Simulation summary

r²SCAN predicts that Lu2Ni2In (Cmmm) has a σ_abs/V for a small spherical nanoparticle in water at λ = 400–700 nm of 20 μm²/μm³ and a σ_abs/V for a small spherical nanoparticle in water at λ = 700–1350 nm of 5.8 μm²/μm³. r²SCAN predicts that Ga5Al (I4/mcm) has a σ_abs/V for a small spherical nanoparticle in water at λ = 400–700 nm of 3.4 μm²/μm³ and a σ_abs/V for a small spherical nanoparticle in water at λ = 700–1350 nm of 1.0 μm²/μm³. r2SCAN+rVV10 predicts that YbMn2Sb2 (P-3m1) has a σ_abs/V for a small spherical nanoparticle in water at λ = 400–700 nm of 8.7 μm²/μm³ and a σ_abs/V for a small spherical nanoparticle in water at λ = 700–1350 nm of 2.8 μm²/μm³. r²SCAN gives Rh2Te3 (R-3c) a σ_abs/V for a small spherical nanoparticle in water at λ = 400–700 nm of 11 μm²/μm³ and a σ_abs/V for a small spherical nanoparticle in water at λ = 700–1350 nm of 4.9 μm²/μm³. r²SCAN predicts that Sr4Pt3Au (Pmm2, #25) has a σ_abs/V for a small spherical nanoparticle in water at λ = 400–700 nm of 15 μm²/μm³ and a σ_abs/V for a small spherical nanoparticle in water at λ = 700–1350 nm of 6.9 μm²/μm³. r²SCAN gives Ba2Pd6ZnGe (C2/m) a σ_abs/V for a small spherical nanoparticle in water at λ = 400–700 nm of 17 μm²/μm³ and a σ_abs/V for a small spherical nanoparticle in water at λ = 700–1350 nm of 5.7 μm²/μm³. r²SCAN predicts that CaMgSn (P-62m, #189) has a σ_abs/V for a small spherical nanoparticle in water at λ = 400–700 nm of 11 μm²/μm³ and a σ_abs/V for a small spherical nanoparticle in water at λ = 700–1350 nm of 0.75 μm²/μm³. r2SCAN+rVV10 gives Ag2SnSe2 (C2/c, #15) a σ_abs/V for a small spherical nanoparticle in water at λ = 400–700 nm of 14 μm²/μm³ and a σ_abs/V for a small spherical nanoparticle in water at λ = 700–1350 nm of 1.8 μm²/μm³. r²SCAN gives Mo6AlGe (Pm-3, #200) a σ_abs/V for a small spherical nanoparticle in water at λ = 400–700 nm of 8.9 μm²/μm³ and a σ_abs/V for a small spherical nanoparticle in water at λ = 700–1350 nm of 3.6 μm²/μm³. r²SCAN predicts that LaTa2Al4 (I4/mmm, #139) has a σ_abs/V for a small spherical nanoparticle in water at λ = 400–700 nm of 12 μm²/μm³ and a σ_abs/V for a small spherical nanoparticle in water at λ = 700–1350 nm of 5.5 μm²/μm³. r²SCAN predicts that CaAgIn2 (Cmcm) has a σ_abs/V for a small spherical nanoparticle in water at λ = 400–700 nm of 14 μm²/μm³ and a σ_abs/V for a small spherical nanoparticle in water at λ = 700–1350 nm of 5.2 μm²/μm³. r²SCAN predicts that Sc6ZnSb2 (P-62m, #189) has a σ_abs/V for a small spherical nanoparticle in water at λ = 400–700 nm of 18 μm²/μm³ and a σ_abs/V for a small spherical nanoparticle in water at λ = 700–1350 nm of 5.4 μm²/μm³.